Within PBEsol on r²SCAN geometries, amorphous Na$_2$Si$_2$O$_5$ with one added Mg atom (net charge +2, mean of the cells) (remark: not checked against measurements; a learned potential made the glass; a lower path may be missing) is found to have a barrier to diffuse 10 Å from its lowest-energy site of 2.68 eV. the reaction Ru(CO)4* → Ru(CO)3* + CO* on Ru/Si-terminated CsCl-type RuSi(110) precovered with 5.1 Cl per nm² (supercell area of 0.97 nm²) was studied in rev-vdW-DF2 (remark: this method missed its lab check on clean surfaces' barriers; the barrier may be too high, as the path starts above the reactants' lowest state; the saddle has no imaginary mode on a rigid slab; the layer rearranges into a higher form than its reference, and a lower one may exist), where its E$_a$,app (from the gas-phase reactant) equals -2.37 eV. The etch step (*N)2(*NH)SiBr + HF(g) + H2O(g) → (*N)2SiBrF···*NH2 + H2O(g) (HF adding across the Si-N back bond (to *NH), with H2O as the proton's relay) on β-Si3N4(0001) with 6.0 NH2 and 6.0 NH per nm² (1.50 nm² cell) was studied in rev-vdW-DF2//r²SCAN+rVV10 (remark: not checked against measurements; a proton is already shared or passed in the adsorbed state), where its total adsorption energy of the two co-adsorbed reactants (negative for exothermic adsorption) equals -1.41 eV. V$_{\mathrm{As}}$ in AlAs (aluminum arsenide) (net spin moment: 0 μB for charge +3, 1 μB for charge +2) was studied in HSE06 (remark: one charge is never the lowest (negative U); such barriers missed their lab check, and real ones can be far lower), where its classical hole trapping barrier from configuration-coordinate potential energy curves, defect charge +2 before capture equals 0.01 eV and its Marcus barrier for hole capture in charge state +2 equals 0.00 eV. A C$_{\mathrm{O}}$-Sr$_{\mathrm{Hf}}$ pair in ordered Hf$_{0.5}$Zr$_{0.5}$O$_2$ (space group Pc) (polar orthorhombic phase, Hf and Zr in alternate (001) planes, charge +1, spin 1/2, on the O site with 2 Hf and 2 Zr at a mean 2.19 Å, about C1 symmetry, nucleus: C with 2 O at 1.38 to 1.39 Å, 1 Zr at 2.28 Å and 2 Hf at 2.36 to 2.75 Å, part of the defect and with the most spin) was studied in r²SCAN on HSE06 geometries (remark: this charge is never the stable one), where its Voronoi spin population of the atom equals 0.560 electrons. Within r2SCAN, amorphous Ti$_{37}$Al$_{27}$C$_{36}$ with one added Bi atom (optimized from starting points in the largest free-volume pockets, avg. over sites) (remark: this method missed its lab check; a learned potential made the glass; other atoms move most in some hops; single hops understate the barrier to diffusion) is found to have a minimum migration energy for one hop of 1.36 eV. A surface Hf atom (bonded to 4 O and 2 F, and to O of the adsorbate; 1.1 Å below the adsorbate-free surface's top heavy atom) beside intact adsorbed N2O on fluorinated monoclinic HfO2(001), with 7.6 bridging F per nm² (coverage 0.95 per nm²) was studied in r²SCAN on r²SCAN+rVV10 geometries (remark: one of several forms of this termination; the surface is metastable, as it has a lower form), where its Bader effective charge of hafnium in the ground state equals 2.65 e and its net Bader charge of the core-ionized hafnium atom, core-hole charge included equals 2.83 e. Within HSE06-D3(BJ)//r²SCAN+rVV10, the reaction O-Zr(NEtMe)3* → O-ZrH(NEtMe)2* + MeN=CHMe (β-hydride elimination; following O-H* + Zr(NEtMe)4 → O-Zr(NEtMe)3* + HNEtMe; the grafted Zr is bonded to one O and one OH of the surface) on α-cristobalite SiO$_2$(101) with a single-silanol density of 4.9 nm⁻² (cell area 1.63 nm²) is found to have a lowest unoccupied energy level of the product slab with respect to vacuum, without any gaseous by-product of -1.44 eV. Within HSE06, Ge on Si's site near the interface of pseudomorphic Si0.75Ge0.25 on Si(001) (0.7 Å into the Si from interface 1, at a site bonded to 4 Si) (remark: one site in one model; shallow levels aren't counted) is found to have a q (E$_{VBM}$ ≤ E$_F$ ≤ E$_{CBM}$, Si$_{0.75}$Ge$_{0.25}$) of 0.00 e. Within HSE06, Zr on La's site next to a vacancy of O in hexagonal La2O3 (space group P-3m1) (charge +2, spin 1/2, on the O site with 4 La at a mean 2.39 Å, about C3v symmetry, nucleus: La with 6 O at 2.36 to 2.65 Å, with the most spin, mean of 3 alike) (remark: hardly checked against measurements for such a metal; the orbital term is left out, and may be large; the isotropic part lacks core polarization) is found to have an isotropic hyperfine constant a$_{iso}$ of ¹³⁹La of 234 MHz and a lanthanum-139 axial hyperfine parameter b (with A∥ = a + 2b) of 25.4 MHz. A freestanding [100]-oriented nanowire, 2.53 nm in diameter, of Al$_3$Sc (scandium trialuminide) (space group Pm$\bar{3}$m) (120-atom Al$_{90}$Sc$_{30}$ repeat unit, axial transport at 300 K) was studied in PBEsol on rescaled r²SCAN geometries (remark: not checked against measurements), where its ballistic conductance G$_b$ with E$_F$ shifted by -0.2 eV equals 25.1 G₀, its ballistic conductance G$_b$ with E$_F$ shifted by -0.1 eV equals 23.3 G₀, its ballistic conductance G$_b$ with E$_F$ shifted by +0.1 eV equals 24.4 G₀ and its ballistic conductance G$_b$ with E$_F$ shifted by +0.2 eV equals 25.1 G₀. Ru$_{\mathrm{Ge}}$ in ordered GeSe$_{0.25}$S$_{0.75}$ (space group P$\bar{1}$) (chemically ordered alloy, 2i position bonded to 3 sulfur atoms at 2.44 Å on average, referenced to the pure elemental phases) was studied in rev-vdW-DF2 with HSE06 band edges (remark: not checked against measurements), where its formation energy with the Fermi level at midgap equals 1.08 eV and its defect charge state q (E$_F$ at midgap) equals 0.00 e. Within CCSD(T)//ωB97X-D3(BJ), the gas-phase protolysis HfCl4 + CH3CH2OH → Hf(CH3CH2O)Cl3 + HCl (remark: the same calculation in ωB97M-V missed its lab check on activation energies; its basis overbinds saddles with such heavy atoms, so the barrier is probably too low) is found to have an activation enthalpy at 298 K relative to the separated reactants on the singlet surface of -9.1 kJ mol⁻¹. Si–Ge bond scission in aqueous SiH(GeH$_3$)$_2$-GeH$_3$, a molecular model of SiGe, by H2O with the aid of NH$_3$ (with 3 extra water molecules treated explicitly, 1 mol L⁻¹ etchant, direct pathway involving no adduct) was studied in PBE0-D3(BJ)/SMD//B3LYP-D4 (remark: this method missed its lab check; ωB97M-V's barriers for Ge and SiGe are far above those from measured etch rates), where its ΔG‡(25 °C, largest rise from reactants or any earlier minimum) equals 76.1 kJ mol⁻¹ and its log10 of the per-bond transition state theory rate in s⁻¹ at 25 °C in 1 M etchant equals -0.5. An O atom (neighbours In at 2.01 Å (which has 6 O), Ga at 2.02 Å (5 O), In at 2.26 Å (7 O), In at 2.29 Å (6 O)) in a-In-Ga-O (cation ratio In:Ga = 1:1) (defect-free, melt-quenched sample 8, broadened by 1 eV, energy scale aligned to the experimental peak of ZnO) was studied in LAK with a full core hole on r²SCAN geometries (remark: not checked against measurements; a learned potential made the glass), where its O K-edge XANES peak height (absolute cross section, peak 1 of 4) equals 0.90 Mb, its absolute height of the 2nd of 4 peaks in the oxygen K-edge absorption spectrum equals 0.66 Mb, its absolute height of the 3rd of 4 oxygen K-edge absorption peaks equals 0.68 Mb and its cross section at the 4th of 4 maxima in the O K-edge XANES equals 0.70 Mb. Within r2SCAN, Al on Ga's site next to interstitial N in wurtzite GaN (space group P63mc) (charge +2, C1 symmetry, local vibrational mode: the highest of 8, mainly a stretch of N-N) is found to have a mode kinetic energy fraction on the defect N of 0.52, a mode kinetic energy fraction on N at 1.18 Å from the defect's N of 0.47 and an angle of the mode eigenvector to the crystallographic c axis at the defect's nitrogen atom of 29 degrees.